DFT results

An O atom (bonded to 3 In and 1 Ga at 1.82 to 2.39 Å) in amorphous indium gallium zinc oxide with an atomic ratio of In:Ga:Zn = 3:1:1 (quenched sample no. 8, free of defects) was studied in r2SCAN with semicore states (remark: such values missed their lab check; a learned potential made the glass), where its nuclear quadrupole coupling constant C_Q of ¹⁷O equals -2.38 MHz.

The germanium-oxygen pair (Ge_Al–O_i) in α-Al2O3 (R-3c) (minimum-energy configuration at every charge state) was studied in DD-r2SCAN (remark: the pair may not be bound; not checked against measurements), where its lowest principal elastic dipole moment at charge +1 and E_F = E_v (positive sign: defect expands the lattice) equals 10.9 eV, its middle of the three eigenvalues of the elastic dipole P, charge state q = +1, Fermi level pinned at the VBM, P > 0 for expansion equals 15.2 eV and its highest elastic dipole principal value for the defect with charge +1, Fermi level at the top of the valence band (expansion positive) equals 20.4 eV.

Within r2SCAN+rVV10//rev-vdW-DF2, the reaction SiH3OCH(CH3)2* → CH3CH(CH3)O* + SiH3* on Si/Ti-terminated Ti5Si3(0001) (remark: the same calculation in rev-vdW-DF2 missed its lab check; run without spin, with rev-vdW-DF2's change with spin added; the program warned about an electronic state; the barrier may be too low, as DFT didn't follow the whole path; it probably has a faster way to split) is found to have a forward activation barrier from the adsorbed reactant of 0.39 eV and a transition-state level on the energy profile, with the gas-phase reactant as zero of -2.78 eV.

Within LAK on r2SCAN geometries, a Ga atom (bonded to 5 O at 1.85 to 2.09 Å) in a-InGaO (In:Ga = 1:5) (quenched sample no. 3, free of defects) (remark: such values missed their lab check; a learned potential made the glass) is found to have a ⁷¹Ga NMR quadrupolar coupling parameter C_Q of 14.8 MHz.

Within ωB97M-V//ωB97X-D3(BJ), the gas-phase reaction Mo(MeCp)(CO)2(NO) + SiH(OSiH3)3 → MoH(CO)2(NO) + Si(OSiH3)3(cyclo[C(CH3)CHCHCHCH]) (second reactant: a molecular model of a hydride; surface modeled: silica) is found to have a transmission coefficient κ (Eckart tunneling, highest TS, 100 °C) of 1, a transmission coefficient κ (Eckart tunneling, highest TS, 200 °C) of 1, a transmission coefficient κ (Eckart tunneling, highest TS, 300 °C) of 1 and a transmission coefficient κ (Eckart tunneling, highest TS, 400 °C) of 1.

An Al atom (in C2H6AlO; bonded to O and C, and to 2 O of the surface) of the adsorbed product of the step O-AlEt2* + H2O → O-AlEt(OH)* + C2H6 (earlier: AlEt3 monomer binds at O-H and loses Et as C2H6) on hydroxylated hexagonal La2O3(0001), with 10.0 OH per nm² (coverage 0.83 per nm²) was studied in r2SCAN ΔSCF on r2SCAN+rVV10 geometries (remark: its lab check passed, but had no case like this; one of several forms of this termination; the surface is metastable, as it has a lower form; its calibration, in a metal, may not carry over; the product may have lower forms; a little less sure, as it converged slowly), where its Al 2p3/2 BE (vs. E_vac of the adsorbate-free surface, one-point calibration to experiment) equals 76.93 eV.

Within RPBE on r2SCAN geometries, K_Ru in a-Ru70Ta30 (averaged over the different sites) (remark: not checked against measurements; a learned potential made the glass) is found to have an E_f of the substitutional defect relative to bulk K and bulk Ru of 5.51 eV.

A cerium atom occupying a tin lattice site (Ce_Sn) in O4 Sn1 Zn2 (P4122) (μ_i = μ_i(pure element) for every species) was studied in rev-vdW-DF2 with HSE06 band edges (remark: not checked against measurements), where its E_form (E_F at midgap) equals -3.63 eV and its thermodynamically stable charge state at E_F = E_VBM + E_g/2 equals 0.00 e.

A chlorine atom occupying an oxygen lattice site (Cl_O) in ordered Mg0.5Zn0.5O (Pmc21) (ordered alloy, substitution at a 2a site surrounded by 2 magnesium and 2 zinc atoms on average 1.98 Å away, grown to best favour this substitution, with chlorine and oxygen chemical potentials of -2.07 and -3.28 eV referenced to the pure elements) was studied in r2SCAN with HSE06 band edges (remark: the host itself is unstable; the chemical potentials are unsure; not converged with the cell's size; not checked against measurements), where its defect formation energy at the valence band maximum (q = +1) equals -2.04 eV and its E_form (E_F at midgap) equals -0.11 eV.

The reaction Zr(OiPr)3* + F* → Zr vacancy + ZrF(OiPr)3(g) at a top Zr atom (originally bonded to 6 F; already out on the surface, 6.4 Å from its lattice site) on m-ZrO2(-111) fluorinated to 18.0 F per nm² (on a reconstructed surface, cell area 1.33 nm²) was studied in ωB97M-V//r2SCAN+rVV10 (remark: not checked against measurements; includes a rearrangement of the surface; the surface has many rebuilt forms, and lower ones may exist; the surface is metastable, as it has a lower form), where its energy to desorb the etch product equals 3.86 eV.

N2H4* → 2 NH2* on N(CH3)2-precovered Mo(321) (3.6 N(CH3)2/nm²) (periodic surface cell of 1.11 square nanometres) was studied in harmonic transition-state theory on optB88-vdW//rev-vdW-DF2 (remark: the same calculation in rev-vdW-DF2 missed its lab check on clean surfaces' barriers; any barrier to entering the layer is left out), where its log10 of the reactive uptake coefficient at 300 °C, excluding site blocking by the layer equals 0.0.

Within rev-vdW-DF2 on r2SCAN+rVV10 geometries, one triplet O2 molecule in amorphous SiOₓ with x = 1.75 (modelled as Si40O70) (at one cell's bottleneck, in a ring of 7 Si and 6 O atoms, centred 2.16 Å from the nearest atom of the undisturbed glass, closest contact O to O 2.48 Å) (remark: not checked against measurements; the glass is a bond-switching model; the search can miss sites where the gas takes an electron or reacts) is found to have an activation energy for permeation, from the gas phase to the top of the easiest path through the glass of 1.02 eV and a bottleneck energy of the easiest diffusion path through the glass, relative to the most stable site of 1.31 eV.

Within r²SCAN, an O atom (bonded to 1 In, 1 Ga and 2 Zn; 3.21 Å from the defect) at interstitial H (charge -1; as a hydroxyl; nearest metals Zn at 2.4 Å, Zn at 2.6 Å, Ga at 2.7 Å, In at 2.7 Å and In at 3.0 Å) in amorphous indium gallium zinc oxide with an atomic ratio of In:Ga:Zn = 3:2:1 (remark: such values missed their lab check; a learned potential made the glass; metals trap two of the electrons, and in HSE06 such forms are almost never as stable as charge +1; includes a lasting rearrangement of the glass) is found to have a nuclear quadrupole coupling constant C_Q of ¹⁷O of -4.14 MHz and an electric field gradient asymmetry parameter of 0.51.

The etch step (*Ge)2(*GeH)Ge(OH) + HF(g) + HF(g) → (*Ge)2GeF(OH) + *GeH2 + HF(g) (HF breaking the Ge-Ge dimer bond, with a second HF as the proton's relay) on (OH + H)/Ge(100)-(2×1) (one pair on each dimer, every OH on the same side of the row) (at the Ge coordinated before reaction to one O (1.80 Å) and three Ge (2.44, 2.45, 2.51 Å), the 2.51 Å bond breaking, 1.28 nm² cell) was studied in r2SCAN+rVV10, where its zero-point contribution to the pre-reaction co-adsorption energy of the two molecules equals 0.18 eV and its zero-point energy correction to the reaction energy from separated reactants to separated products equals 0.00 eV.

Within r2SCAN with half a core hole, an O atom (neighbours Ga at 1.83 Å (which has 4 O), Zn at 1.98 Å (4 O), In at 2.08 Å (5 O)) in a-InGaZnO4 obtained at a quenching rate of 270 K ps⁻¹ (quench 8, defect-free, rearranged to lower energy, 1 eV broadening, energies calibrated to expt. ZnO peak) (remark: not checked against measurements; a learned potential made the glass) is found to have an O K-edge absorption cross section at the 1st of 3 peaks of 1.27 Mb, an O K-edge XANES peak height (absolute cross section, 2nd of 3 peaks) of 0.76 Mb and a σ_peak (O K-edge XAS, peak 3 of 3) of 0.64 Mb.

Within PBE0-D3(BJ)//ωB97X-D3(BJ), the pre-reaction complex of the gas-phase protolysis Hf(NH2)Cl3 + NH3 → Hf(NH2)2Cl2 + HCl (total electron spin 0) (remark: not checked against measurements) is found to have a ΔH_298 with respect to the isolated reactants of -88.4 kJ/mol.